Calculations on the (0001) surface of 4H diamond (C) [P63/mmc] (4.1 Å film, hydrogen-capped) with GGA-PBEsol yield a γ (relative to bulk and molecular H$_{2}$) of -0.988 J/m2.
With rSCAN, we obtain for the (001) surface of diamond-cubic Ge [Fd-3m] (14.4 Å film, hydrogen-capped) (remark: doubtful: it includes the strain energy of another functional's geometry) a γ (relative to bulk and molecular H$_{2}$) of 0.566 J/m2.
With GGA-PBEsol, we obtain for the (10-11) surface of SiSn [R-3m] (14.3 Å film, hydrogen-capped) a γ (relative to bulk and molecular H$_{2}$) of 0.203 J/m2.
Calculations on Sn$_{2}$GeSi (11$\bar{2}$0) [R3m, no. 160] (slab thickness 6.4 Å, H-passivated) with PW91 (remark: doubtful: it includes the strain energy of another functional's geometry) yield a γ (relative to bulk and molecular H$_{2}$) of 0.158 J/m2.
With r²SCAN, we obtain for beta-carborundum (110) (slab thickness 6.2 Å, H-passivated) a γ (relative to bulk and molecular H$_{2}$) of -0.065 J/m2.
Calculations on SnSiGe$_{2}$ (11$\bar{2}$0) [P3m1, no. 156] (slab thickness 6.2 Å, H-passivated) with GGA-PBE (remark: doubtful: it includes the strain energy of another functional's geometry) yield a γ (relative to bulk and molecular H$_{2}$) of 0.298 J/m2.
With GGA-PBE, we obtain for a (0001)-oriented surface of Sn (elemental tin) [P6$_{3}$/mmc, no. 194] (slab thickness 23.0 Å, H-passivated) a γ (relative to bulk and molecular H$_{2}$) of 0.373 J/m2.
With PET-OMAD-S (machine-learned potential), we obtain for GeSi$_{5}$ (100) [Imm2, no. 44] (slab thickness 5.8 Å, H-passivated) a γ (relative to bulk and molecular H$_{2}$) of 0.166 J/m2.